DFT results

Compound	Case	Method	Remark	Stable charge state with the Fermi level at the VBM of monoclinic HfO₂ [e]	Stable charge state for a Fermi level at the conduction band bottom of monoclinic HfO₂ [e]
V_O–H complex near the m-HfO₂(001)/a-SiO₂ interface	defect depth 2.5 Å from interface 1, host m-HfO₂	HSE06 hybrid DFT	one site in one model; shallow levels aren't counted; the passivant doesn't stay bonded at the defect; a nearby site is lower; a lower state of another sort isn't counted; includes a wider rearrangement of the stack; its depth differs with its charge	3	-1